r2SCAN gives CaGa2O4 (P21/m, #11) a κL along a at 300 K (BTE, r2SCAN) of 12.07 W/(m·K), a lattice contribution to the thermal conductivity along b at 300 K (Boltzmann transport, r2SCAN meta-GGA) of 8.18 W/(m·K), a κph ∥ c (300 K, BTE, r2SCAN) of 7.39 W/(m·K), a r2SCAN BTE mean free path Λ50 at 50% thermal conductivity accumulation at 300 K of 44.8 nm, an isotropic average of the lattice thermal conductivity tensor at 300 K without isotopic disorder (phonon Boltzmann equation, r2SCAN meta-GGA) of 9.20 W/(m·K) and a Γ_4ph/Γ_total of heat-carrying phonons at 300 K (r2SCAN, BTE) of 4.5 %.
In the lab, ZnS (F-43m) shows a thermal conductivity of 27 W/(m K) (cubic, single crystal, undoped) and a thermal conductivity of 0.264 W/(cm K) (zincblende, 273 K). r²SCAN+rVV10 predicts that zinc-blende ZnS has a κL along a at 300 K (BTE, r2SCAN) of 38.64 W/(m·K), a lattice contribution to the thermal conductivity along b at 300 K (Boltzmann transport, r2SCAN meta-GGA) of 38.64 W/(m·K), a κph ∥ c (300 K, BTE, r2SCAN) of 38.64 W/(m·K), a r2SCAN BTE mean free path Λ50 at 50% thermal conductivity accumulation at 300 K of 303.4 nm, an isotropic average of the lattice thermal conductivity tensor at 300 K without isotopic disorder (phonon Boltzmann equation, r2SCAN meta-GGA) of 44.46 W/(m·K) and a Γ_4ph/Γ_total of heat-carrying phonons at 300 K (r2SCAN, BTE) of 20.0 %.